DFT results

Zr3As2 in Pnma by r2SCAN -> elastic constant (C11) 228 GPa, elastic constant (C12) 101 GPa, elastic constant (C13) 75.3 GPa, elastic constant (C22) 181 GPa, elastic constant (C23) 111 GPa, elastic constant (C33) 213 GPa
hexagonal SrPd₄Al₆ in P6̄m2, #187 by r2SCAN -> bulk modulus 115 GPa
monoclinic Rb₃K₂NpO₆ in C2/m, #12 by r2SCAN shifted to the HSE06 gap + spin-orbit coupling -> refractive index at long wavelengths 1.79, electronic permittivity 3.22, refractive index at 589 nm 1.84, birefringence at long wavelengths 0.017, birefringence at 589 nm 0.020, Abbe number 22
tetragonal NbVPd₂ in P4/mmm, #123 by r2SCAN (remark: With all its spins parallel, the crystal lies 9.5 meV per spin above this order in r2SCAN, which is far more than in the model. So its spins don't follow the model, and none of these values can be relied on) -> mean spins with what they induce (V) 1.28 μB
monoclinic C₁₆H₁₀CoN₁₂ in C2/m, #12 by r2SCAN+rVV10 -> mean Bader charge (Co) 1.46 e, mean Bader charge (C) 0.53 e, mean Bader charge (N) -0.97 e, mean Bader charge (H) 0.17 e
monoclinic Sc₈Fe₂Ga in C2/m, #12 by r2SCAN -> states at the Fermi level per eV per atom of its element (Sc 3d) 0.55, states at the Fermi level per eV per atom of its element (Fe 3d) 0.38, states at the Fermi level per eV per atom of its element (Ga 4s) 0.010, states at the Fermi level per eV per atom of its element (Ga 4p) 0.13
orthorhombic NpBr₂Cl₃ in Imm2, #44 by r2SCAN+rVV10 -> electrons per atom (filled shells, Np 6d) 2.4, electrons per atom (filled shells, Np 5f) 3.8, band centre from the valence band top (filled shells, Np 5f) -0.98 eV, electrons per atom (filled shells, Br 4p) 5.1, band centre from the valence band top (filled shells, Br 4p) -1.24 eV, electrons per atom (filled shells, Cl 3p) 5.2
orthorhombic TbAl₄ in Imma, #74 by r2SCAN -> mean Bader charge (Tb) 1.21 e, mean Bader charge (Al) -0.30 e